DFT results

formula	system	method	remark	result
GaN	nearest-neighbor Zn_Ga–F_i pair, charge -1, Cs symmetry, local vibrational mode: the highest of 6, mostly of atoms other than the defect's F	PBEsol at r2SCAN's lattice	may lie within the host's longitudinal optical band	harmonic wavenumber ν̃ 746 1/cm
α-cristobalite SiO2(101) with 4.9 single silanols per nm²	band of the O-H stretch of hydrogen-bonded OH bonded to Hf and Si (one mode per cell) at the reacting site after the step O-Hf(C5H5)(OH)2* + H2O → O-Hf(OH)3* + CpH (earlier: HfCp(NMe2)3 binds at O-H and loses NMe2 as HNMe2, then H2O replaces the grafted group's NMe2 with OH, releasing HNMe2 (twice)), 1.6 nm² cell	rev-vdW-DF2	such values missed their lab check in r2SCAN+rVV10; the product may have lower forms	band position (harmonic approximation) 3295 1/cm
β-Si3N4(0001) with NH2 and NH coverages of 6.0 and 6.0 nm⁻²	band of the Si-N stretch of NH2 bonded to Si (mixed with the motion of the slab's own bonds; 4 modes per cell) at the reacting site after the step Mo(CO)6 → Mo(CO)5* + CO, 1.5 nm² supercell	PBEsol	such values missed their lab check in r2SCAN+rVV10; the product may have lower forms	harmonic vibrational frequency (intensity-weighted average) 830 1/cm
clean Al(111) surface	band of the rock of CH3 bonded to Si (the highest in wavenumber of 3 such; 3 modes per cell) at the reacting site before the step SiMe3* → SiMe2* + Me* (earlier: SiMe3(NMe2) dissociates at its bond to NMe2), 1.1 nm² supercell	r2SCAN+rVV10	such values missed their lab check in r2SCAN+rVV10	harmonic vibrational frequency (intensity-weighted average) 835 1/cm; ω_harm (D in place of H) 693 1/cm